Simulation summary

crystal & space group & system & theory & remark & substitution energy [eV] \\
\hline
Rb$_2$NaCrCl$_6$ & Fm$\bar{3}$m & Cr-site Ti, 1 of 4 replaced & GGA-PBEsol & - & -1.94 \\
YbAl2 & Fd-3m & Cd substituting for Al, 1 in 16 & BEEF-vdW & doubtful: it includes the strain energy of another functional's geometry & 0.36 \\
cristobalite-type PNO & I2$_1$2$_1$2$_1$ & P-site Si, 1 of 12 replaced & MACE-MPA-0+D3(BJ) (machine-learned potential) & - & -1.28 \\
La$_2$MnIr$_3$Si$_4$ & C222 & Si-site Ge (site 3 of 3), 1 of 12 replaced & HSE & doubtful & 0.21 \\
Ag$_2$Cu & P3m1 & Ag-site Au (site 6 of 6), 1 of 24 replaced & vdW-DF2 & doubtful: it includes the strain energy of another functional's geometry & -0.15 \\
GaAlCl$_4$ & P2$_1$/c & Cl-site Se (site 2 of 4), 1 of 16 replaced & SevenNet-0 (machine-learned potential) & doubtful: it includes the strain energy of another functional's geometry & 2.10 \\
TiV$_5$Sn$_2$ & P$\bar{4}$m2 & Sn-site Al, 1 of 8 replaced & optB88-vdW & doubtful: it includes the strain energy of another functional's geometry & -0.77 \\
CaGe2O5 & P-1 & W substituting for Ca, 1 in 4 & r²SCAN & - & 8.74 \\
CrB-type NbB & Cmcm & Zn substituting for Nb, 1 in 14 & PET-OMat-S (machine-learned potential) & - & 3.00 \\
URhAl & P$\bar{6}$2m & Rh-site Ir (next to 6 Al and 3 U), 1 of 9 replaced & DFT-LDA & doubtful: it includes the strain energy of another functional's geometry & -0.21 \\
Ca$_2$Mg$_9$La & C2/m & Mg-site Zn (site 3 of 3), 1 of 27 replaced & MACE-MPA-0 (machine-learned potential) & - & -0.22 \\
D022 TaAl$_3$ & - & Ta-site In, 1 of 9 replaced & OFR2 & doubtful: it includes the strain energy of another functional's geometry & 3.33 \\
Rb$_2$Cu$_2$TiS$_4$ & P4$_2$/mcm & Ti-site Zr, 1 of 4 replaced & DFT-LDA & doubtful: it includes the strain energy of another functional's geometry & 0.15 \\
SnAsTe3 & - & Al substituting for As in a sheet, 1 in 7 & r2SCAN+SOC & doubtful: it includes the strain energy of another functional's geometry & -1.31 \\
WMo$_3$Se$_6$Te$_2$ & P$\bar{6}$m2 & Te-site Sb, 1 of 6 replaced & r2SCAN+D3(BJ)-ATM & - & 1.12 \\
ScAg2In & Fm-3m & Au substituting for Ag, 1 in 16 & mBEEF & doubtful: it includes the strain energy of another functional's geometry & -0.83 \\
Hf$_3$NbN$_4$ & R$\bar{3}$m & Nb-site Bi, 1 of 4 replaced & mBEEF & doubtful: it includes the strain energy of another functional's geometry & 6.48 \\
NbRh & Pmma & Rh-site Au (site 1 of 2), 1 of 12 replaced & PET-MAD-S 1.6 (machine-learned potential) & - & 0.68 \\
Cd$_2$Zn$_3$S$_2$Te$_3$ & Cm & Cd-site In (next to 4 Te), 1 of 6 replaced & HSE & doubtful & 1.15 \\
Sr$_2$Ti$_2$AsSbOF$_2$ & I4mm & O-site N, 1 of 4 replaced & MACE-MPA-0 (machine-learned potential) & - & 2.50 \\
TiCu$_4$ZnAl$_2$ & P4/mmm & Zn-site Ga, 1 of 4 replaced & GGA-PBEsol & - & 0.09 \\
BaAuZn$_2$Ge & I4mm & Au-site In, 1 of 5 replaced & r2SCAN+SOC & - & 0.57 \\
Sb$_2$Se$_2$Te & R3m & Sb-site Fe (next to 3 Se and 3 Te), 1 of 14 replaced & HSE & doubtful: it includes the strain energy of another functional's geometry & -0.14 \\
YSc4Ir5 & P4/mmm & Hf substituting for Sc (8-fold site), 1 in 16 & GGA-PBEsol & - & 0.03 \\
ScRhNiSi$_3$ & C2/m & Si-site Sn (3-fold site), 1 of 24 replaced & r²SCAN & - & 0.91 \\
trigonal WMoCu2Al8 & P312, No. 149 & Zn replacing Al (Zn_Al) (next to 6 Al, 3 Cu and 3 W), 1 in every 24 substituted & vdW-DF3-opt1 & doubtful: it includes the strain energy of another functional's geometry & 0.44 \\
Cu$_2$TlAlSe$_4$ & I$\bar{4}$ & Al-site Sn, 1 of 4 replaced & GGA-PBEsol & - & 1.56 \\
Cs$_3$RbBr$_4$ & I4/mmm & Rb-site Ba, 1 of 5 replaced & r²SCAN & doubtful & 0.82 \\
kesterite copper zinc germanium sulfide & - & point defect Sn_{Zn}, 1 in every 5 substituted & r²SCAN & - & 2.54 \\
D024 TiPt3 & P63/mmc & Fe substituting for Ti (site 2 of 2), 1 in 8 & r2SCAN+rVV10 & - & 2.45 \\
rhombohedral KZn4P3 & R-3m, No. 166 & Hg_Zn center (4-fold site), 1 in every 16 substituted & PET-OMat-S (machine-learned potential) & - & 0.86 \\
Bi2O2Te & I4/mmm & Pb substituting for Bi, 1 in 10 & GGA-PBEsol & doubtful: the cell isn't fully relaxed & 0.14 \\